We ran DFT-r2SCAN on BaLaAu2 [Pmn21] and found that its occupation n_5p per Ba atom is 6.0, its occupied Ba 5p band center relative to the Fermi level is -14.14 eV, its occupation n_5d per La atom is 2.3, its occupied La 5d band center relative to the Fermi level is -2.32 eV, its occupation n_4f per La atom is 0.2 and its occupied La 4f band center relative to the Fermi level is -2.62 eV.
When BaSrLuBiO6 [Pc] is calculated with DFT-r2SCAN, the occupation n_5p per Ba atom is 5.9, the barycentre of the filled part of the Ba 5p band referenced to the valence band edge E$_{v}$ is -10.33 eV, the occupation n_5d per Lu atom is 1.3, the barycentre of the filled part of the Lu 5d band referenced to the valence band edge E$_{v}$ is -2.30 eV, the occupation n_4f per Lu atom is 14 and the barycentre of the filled part of the Lu 4f band referenced to the valence band edge E$_{v}$ is -1.49 eV.
We ran DFT-r2SCAN on Pt3Bi4 [C2/m] and found that its occupation n_5d per Pt atom is 9.1, its occupied Pt 5d band center relative to the Fermi level is -3.42 eV, its occupation n_6s per Bi atom is 1.9, its occupied Bi 6s band center relative to the Fermi level is -11.12 eV, its occupation n_6p per Bi atom is 3.1 and its occupied Bi 6p band center relative to the Fermi level is -3.40 eV.
When tetragonal Ga$_{8}$Ni$_{4}$Y [I4/mmm, #139] is calculated with DFT-r2SCAN, the occupation n_4d per Y atom is 2.4, the occupied Y 4d band center relative to the Fermi level is -3.03 eV, the occupation n_3d per Ni atom is 8.9, the occupied Ni 3d band center relative to the Fermi level is -2.22 eV, the occupation n_4s per Ga atom is 1.0 and the occupied Ga 4s band center relative to the Fermi level is -7.26 eV.
When tetragonal Zn$_{4}$Pt$_{4}$Ca [P4$_{2}$/nmc, #137] is calculated with DFT-r2SCAN, the occupation n_5d per Pt atom is 9.3, the occupied Pt 5d band center relative to the Fermi level is -3.40 eV, the occupation n_3d per Zn atom is 10 and the occupied Zn 3d band center relative to the Fermi level is -7.49 eV.
When monoclinic InPbCaCl$_{5}$ [C2/c, #15] is calculated with r2SCAN+rVV10, the occupation n_6s per Pb atom is 2.0, the barycentre of the filled part of the Pb 6s band referenced to the valence band edge E$_{v}$ is -6.62 eV, the occupation n_6p per Pb atom is 1.3, the occupation n_5s per In atom is 2.0, the barycentre of the filled part of the In 5s band referenced to the valence band edge E$_{v}$ is -1.88 eV and the occupation n_5p per In atom is 0.7.
When orthorhombic CuFeO$_{5}$P [Pnma, #62] is calculated with r2SCAN+U, the occupation n_3d per Cu atom is 9.2, the barycentre of the filled part of the Cu 3d band referenced to the valence band edge E$_{v}$ is -1.99 eV, the occupation n_3d per Fe atom is 5.6, the barycentre of the filled part of the Fe 3d band referenced to the valence band edge E$_{v}$ is -6.32 eV, the occupation n_3p per P atom is 1.0 and the barycentre of the filled part of the P 3p band referenced to the valence band edge E$_{v}$ is -6.27 eV.
When monoclinic Os$_{2}$Bi$_{5}$O$_{12}$ [C2/m, #12] is calculated with DFT-r2SCAN, the occupation n_2p per O atom is 4.9 and the barycentre of the filled part of the O 2p band referenced to the valence band edge E$_{v}$ is -4.58 eV.
We ran DFT-r2SCAN on Ta6MnSn2 [P-62m] and found that its occupation n_5d per Ta atom is 4.1, its occupied Ta 5d band center relative to the Fermi level is -2.27 eV, its occupation n_3d per Mn atom is 5.8, its occupied Mn 3d band center relative to the Fermi level is -2.25 eV, its occupation n_5s per Sn atom is 1.2 and its occupied Sn 5s band center relative to the Fermi level is -8.78 eV.
When antifluorite Rb2Te [Fm-3m] is calculated with r2SCAN+rVV10, the occupation n_4p per Rb atom is 6.0, the barycentre of the filled part of the Rb 4p band referenced to the valence band edge E$_{v}$ is -10.86 eV, the occupation n_5s per Te atom is 1.8, the barycentre of the filled part of the Te 5s band referenced to the valence band edge E$_{v}$ is -8.59 eV, the occupation n_5p per Te atom is 5.4 and the barycentre of the filled part of the Te 5p band referenced to the valence band edge E$_{v}$ is -0.23 eV.
We ran r2SCAN+rVV10 on cubic SrK$_{6}$I$_{8}$ [Fm$\bar{3}$m, #225] and found that its occupation n_3p per K atom is 6.0, its barycentre of the filled part of the K 3p band referenced to the valence band edge E$_{v}$ is -12.25 eV, its occupation n_5p per I atom is 5.7 and its barycentre of the filled part of the I 5p band referenced to the valence band edge E$_{v}$ is -0.62 eV.
We ran DFT-r2SCAN on orthorhombic Pt$_{5}$Rh$_{3}$ [Cmmm, #65] and found that its occupation n_4d per Rh atom is 8.2, its occupied Rh 4d band center relative to the Fermi level is -2.74 eV, its occupation n_5d per Pt atom is 8.9 and its occupied Pt 5d band center relative to the Fermi level is -3.69 eV.
We ran DFT-r2SCAN on orthorhombic In$_{2}$CoLa [Cmcm, #63] and found that its occupation n_5d per La atom is 2.3, its occupied La 5d band center relative to the Fermi level is -2.78 eV, its occupation n_4f per La atom is 0.3, its occupied La 4f band center relative to the Fermi level is -1.71 eV, its occupation n_3d per Co atom is 8.0 and its occupied Co 3d band center relative to the Fermi level is -1.72 eV.
When triclinic GaInZnSeS$_{3}$ [P1, #1] is calculated with DFT-r2SCAN, the occupation n_3d per Zn atom is 10, the barycentre of the filled part of the Zn 3d band referenced to the valence band edge E$_{v}$ is -6.04 eV, the occupation n_5s per In atom is 1.0, the barycentre of the filled part of the In 5s band referenced to the valence band edge E$_{v}$ is -5.96 eV, the occupation n_5p per In atom is 1.5 and the occupation n_4s per Ga atom is 1.0.
When monoclinic CsSeO$_{2}$Cl [P2$_{1}$/m, #11] is calculated with DFT-r2SCAN, the occupation n_2p per O atom is 4.8 and the barycentre of the filled part of the O 2p band referenced to the valence band edge E$_{v}$ is -2.23 eV.
We ran r2SCAN+rVV10 on BaPb2Sn3Te6 [C2/m] and found that its occupation n_5p per Ba atom is 6.0, its barycentre of the filled part of the Ba 5p band referenced to the valence band edge E$_{v}$ is -13.41 eV, its occupation n_6s per Pb atom is 1.9, its barycentre of the filled part of the Pb 6s band referenced to the valence band edge E$_{v}$ is -7.84 eV, its occupation n_6p per Pb atom is 1.8 and its occupation n_5s per Sn atom is 1.9.
We ran r2SCAN+rVV10 on SnReO4Cl [Pmn21] and found that its occupation n_2p per O atom is 4.7, its barycentre of the filled part of the O 2p band referenced to the valence band edge E$_{v}$ is -3.50 eV, its occupation n_3p per Cl atom is 5.5 and its barycentre of the filled part of the Cl 3p band referenced to the valence band edge E$_{v}$ is -1.76 eV.
When orthorhombic PtAgPS$_{2}$ [Cmc2$_{1}$, #36] is calculated with DFT-r2SCAN, the occupation n_3p per S atom is 4.6 and the barycentre of the filled part of the S 3p band referenced to the valence band edge E$_{v}$ is -3.80 eV.
We ran DFT-r2SCAN on monoclinic AuSe$_{2}$ [P2$_{1}$/m, #11] and found that its occupation n_5d per Au atom is 9.4, its occupied Au 5d band center relative to the Fermi level is -4.44 eV, its occupation n_4p per Se atom is 4.3 and its occupied Se 4p band center relative to the Fermi level is -3.78 eV.
We ran r2SCAN+rVV10 on RbK2GaSb2 [Ibam] and found that its occupation n_4p per Rb atom is 6.0, its barycentre of the filled part of the Rb 4p band referenced to the valence band edge E$_{v}$ is -12.42 eV, its occupation n_3p per K atom is 6.0, its barycentre of the filled part of the K 3p band referenced to the valence band edge E$_{v}$ is -14.71 eV, its occupation n_4s per Ga atom is 1.2 and its barycentre of the filled part of the Ga 4s band referenced to the valence band edge E$_{v}$ is -6.10 eV.
We ran r2SCAN+U on orthorhombic ordered Ba$_{0.25}$Sr$_{0.75}$Cu$_{2}$B$_{2}$O$_{6}$ [P222, #16] and found that its occupation n_5p per Ba atom is 5.9, its barycentre of the filled part of the Ba 5p band referenced to the valence band edge E$_{v}$ is -10.92 eV, its occupation n_3d per Cu atom is 9.2, its barycentre of the filled part of the Cu 3d band referenced to the valence band edge E$_{v}$ is -3.58 eV, its occupation n_2p per B atom is 1.0 and its barycentre of the filled part of the B 2p band referenced to the valence band edge E$_{v}$ is -4.94 eV.
When orthorhombic RhHoGe$_{2}$ [Immm, #71] is calculated with DFT-r2SCAN, the occupation n_4p per Ge atom is 2.8 and the occupied Ge 4p band center relative to the Fermi level is -3.27 eV.
When tetragonal Sn$_{3}$InPt$_{4}$Ca$_{2}$ [P$\bar{4}$m2, #115] is calculated with DFT-r2SCAN, the occupation n_5s per Sn atom is 1.5, the occupied Sn 5s band center relative to the Fermi level is -7.93 eV, the occupation n_5p per Sn atom is 2.9 and the occupied Sn 5p band center relative to the Fermi level is -3.48 eV.
When ZnTeO4 [P2/c] is calculated with DFT-r2SCAN, the occupation n_2p per O atom is 5.1 and the barycentre of the filled part of the O 2p band referenced to the valence band edge E$_{v}$ is -2.90 eV.
When trigonal TlAsTeO$_{6}$ [P312, #149] is calculated with DFT-r2SCAN, the occupation n_6s per Tl atom is 1.9, the barycentre of the filled part of the Tl 6s band referenced to the valence band edge E$_{v}$ is -2.07 eV, the occupation n_6p per Tl atom is 0.4, the barycentre of the filled part of the Tl 6p band referenced to the valence band edge E$_{v}$ is -3.09 eV, the occupation n_4s per As atom is 0.7 and the barycentre of the filled part of the As 4s band referenced to the valence band edge E$_{v}$ is -10.12 eV.
When tetragonal Pt$_{5}$Hf$_{3}$ [P4/mmm, #123] is calculated with DFT-r2SCAN, the occupation n_5d per Hf atom is 2.9, the occupied Hf 5d band center relative to the Fermi level is -3.21 eV, the occupation n_5d per Pt atom is 8.9 and the occupied Pt 5d band center relative to the Fermi level is -3.50 eV.
When trigonal Cr$_{5}$Se$_{8}$ [P$\bar{3}$m1, #164] is calculated with DFT-r2SCAN, the occupation n_3d per Cr atom is 4.8, the occupied Cr 3d band center relative to the Fermi level is -2.23 eV, the occupation n_4p per Se atom is 4.5 and the occupied Se 4p band center relative to the Fermi level is -2.89 eV.
When monoclinic Sc$_{4}$SbAsTe$_{2}$ [P2/m, #10] is calculated with DFT-r2SCAN, the occupation n_5p per Te atom is 4.7 and the occupied Te 5p band center relative to the Fermi level is -4.10 eV.
When orthorhombic AuPd$_{14}$Sb [Amm2, #38] is calculated with DFT-r2SCAN, the occupation n_5p per Sb atom is 3.0 and the occupied Sb 5p band center relative to the Fermi level is -5.04 eV.
When triclinic SnNiCu$_{2}$S$_{4}$ [P1, #1] is calculated with DFT-r2SCAN, the occupation n_5p per Sn atom is 2.0, the occupation n_3p per S atom is 4.8 and the occupied S 3p band center relative to the Fermi level is -4.38 eV.
We ran DFT-r2SCAN on orthorhombic MnLaGe$_{3}$ [Cmmm, #65] and found that its occupation n_5d per La atom is 2.2, its occupied La 5d band center relative to the Fermi level is -2.71 eV, its occupation n_4f per La atom is 0.2, its occupied La 4f band center relative to the Fermi level is -1.76 eV, its occupation n_3d per Mn atom is 5.7 and its occupied Mn 3d band center relative to the Fermi level is -2.86 eV.
When triclinic C$_{13}$H$_{12}$O$_{2}$S$_{2}$ [P$\bar{1}$, #2] is calculated with r2SCAN+rVV10, the occupation n_3p per S atom is 2.7 and the barycentre of the filled part of the S 3p band referenced to the valence band edge E$_{v}$ is -5.04 eV.